DFT results

formula, case, theory, remark, electron-impact total ionization cross section (TICS) at 10 eV [Å²], electron-impact total ionization cross section (TICS) at 12 eV [Å²], electron-impact total ionization cross section (TICS) at 15 eV [Å²], electron-impact total ionization cross section (TICS) at 20 eV [Å²], electron-impact total ionization cross section (TICS) at 30 eV [Å²], electron-impact total ionization cross section (TICS) at 50 eV [Å²]
gaseous Ni(O2CH), name: (formato)nickel, binary-encounter-Bethe (BEB) theory on Hartree-Fock orbitals with an ωB97M-V threshold, not checked against measurements; Hartree-Fock's electronic state may differ from DFT's, 0.0358, 0.133, 0.717, 1.98, 4.19, 6.48
gaseous SnClBr2, name: dibromochlorotin, binary-encounter-Bethe (BEB) theory on Hartree-Fock orbitals with an ωB97M-V threshold, not checked against measurements, 0.0820, 0.376, 2.55, 6.38, 10.9, 14.0
gaseous TaOF2, name: difluorooxotantalum, binary-encounter-Bethe (BEB) theory on Hartree-Fock orbitals with an ωB97M-V threshold, not checked against measurements; Hartree-Fock's electronic state may differ from DFT's, 0.0356, 0.191, 0.526, 1.55, 3.66, 5.73
gaseous TeI2, name: tellurium diiodide, binary-encounter-Bethe (BEB) theory on Hartree-Fock orbitals with an ωB97M-V threshold, not checked against measurements, 0.596, 2.09, 5.30, 9.32, 13.5, 15.6
gaseous GaF(OH), name: fluoro(hydroxo)gallium, binary-encounter-Bethe (BEB) theory on Hartree-Fock orbitals with an ωB97M-V threshold, not checked against measurements, 0.0256, 0.166, 0.434, 1.33, 2.92, 4.55
gaseous InH3(OH2), name: aquatrihydridoindium, binary-encounter-Bethe (BEB) theory on Hartree-Fock orbitals with an ωB97M-V threshold, not checked against measurements, 0.00477, 0.730, 1.79, 3.41, 5.57, 7.41
gaseous TeHF, name: fluorohydridotellurium, binary-encounter-Bethe (BEB) theory on Hartree-Fock orbitals with an ωB97M-V threshold, not checked against measurements, 0.188, 0.662, 1.45, 2.70, 4.44, 5.71
gaseous VBr3, name: vanadium tribromide, binary-encounter-Bethe (BEB) theory on Hartree-Fock orbitals with an ωB97M-V threshold, not checked against measurements; its ionization threshold is unsure; Hartree-Fock's electronic state may differ from DFT's, 0.0535, 0.354, 2.65, 6.51, 10.9, 14.0
gaseous NbI5, name: niobium pentaiodide, binary-encounter-Bethe (BEB) theory on Hartree-Fock orbitals with an ωB97M-V threshold, not checked against measurements; its ionization threshold is unsure; Hartree-Fock's electronic state may differ from DFT's, 0.784, 3.42, 9.15, 17.0, 25.3, 29.7
gaseous Se(OH)2, name: dihydroxoselenium, binary-encounter-Bethe (BEB) theory on Hartree-Fock orbitals with an ωB97M-V threshold, not checked against measurements, 0.157, 0.548, 1.19, 2.53, 4.71, 6.62
gaseous TaHF2, name: difluorohydridotantalum, binary-encounter-Bethe (BEB) theory on Hartree-Fock orbitals with an ωB97M-V threshold, not checked against measurements; Hartree-Fock's electronic state may differ from DFT's; a ground state's spin is unsure, 0.177, 0.500, 1.18, 2.34, 4.34, 6.01
gaseous NbCl2, name: niobium dichloride, binary-encounter-Bethe (BEB) theory on Hartree-Fock orbitals with an ωB97M-V threshold, not checked against measurements; Hartree-Fock's electronic state may differ from DFT's, 0.206, 0.543, 2.01, 4.85, 8.18, 10.6
gaseous BCl(OEt), name: chloro(ethoxo)boron, binary-encounter-Bethe (BEB) theory on Hartree-Fock orbitals with an ωB97M-V threshold, not checked against measurements, 0.222, 0.440, 1.22, 3.52, 7.17, 10.4
gaseous GeMe3(SiH3), name: trimethyl(silyl)germane, binary-encounter-Bethe (BEB) theory on Hartree-Fock orbitals with an ωB97M-V threshold, not checked against measurements, 0.118, 0.707, 2.36, 6.48, 12.1, 16.2
gaseous IrBr4, name: iridium tetrabromide, binary-encounter-Bethe (BEB) theory on Hartree-Fock orbitals with an ωB97M-V threshold, not checked against measurements; its ionization threshold is unsure; Hartree-Fock's electronic state may differ from DFT's; a ground state's spin is unsure, 0.0653, 0.585, 3.13, 8.04, 14.1, 18.7
gaseous Si(SiH3)Cl2, name: dichloro(silyl)silicon, binary-encounter-Bethe (BEB) theory on Hartree-Fock orbitals with an ωB97M-V threshold, not checked against measurements, 0.293, 0.610, 2.02, 5.45, 9.95, 13.1
gaseous C2Cl4, name: tetrachloroethylene, binary-encounter-Bethe (BEB) theory on Hartree-Fock orbitals with an ωB97M-V threshold, not checked against measurements, 0.105, 0.427, 1.67, 4.99, 9.92, 14.1
gaseous Me2NNH2, "name: 1,1-dimethylhydrazine", binary-encounter-Bethe (BEB) theory on Hartree-Fock orbitals with an ωB97M-V threshold, not checked against measurements, 0.171, 0.531, 1.26, 3.24, 6.53, 9.48
gaseous In(CH2Ph)Cl2, name: (benzyl)dichloroindium, binary-encounter-Bethe (BEB) theory on Hartree-Fock orbitals with an ωB97M-V threshold, not checked against measurements, 0.313, 1.05, 3.59, 8.82, 16.2, 22.7
gaseous AsMe2(NHMe), name: dimethyl(methylamino)arsine, binary-encounter-Bethe (BEB) theory on Hartree-Fock orbitals with an ωB97M-V threshold, not checked against measurements, 0.366, 1.09, 2.45, 5.75, 10.5, 14.3
gaseous PMe2(OSiMe3), name: dimethyl(trimethylsiloxy)phosphine, binary-encounter-Bethe (BEB) theory on Hartree-Fock orbitals with an ωB97M-V threshold, not checked against measurements, 0.400, 0.957, 2.51, 7.49, 14.8, 20.8
gaseous VCl3I, name: trichloroiodovanadium, binary-encounter-Bethe (BEB) theory on Hartree-Fock orbitals with an ωB97M-V threshold, not checked against measurements; its ionization threshold is unsure; Hartree-Fock's electronic state may differ from DFT's, 0.134, 0.728, 2.48, 6.69, 11.9, 15.8
gaseous SeH(SMe), name: hydrido(methanethiolato)selenium, binary-encounter-Bethe (BEB) theory on Hartree-Fock orbitals with an ωB97M-V threshold, not checked against measurements, 0.231, 1.07, 2.59, 5.25, 8.62, 11.0
gaseous Al(acac)3, name: tris(acetylacetonato)aluminium, binary-encounter-Bethe (BEB) theory on Hartree-Fock orbitals with an ωB97M-V threshold, not checked against measurements, 1.09, 2.35, 5.15, 13.6, 27.6, 40.5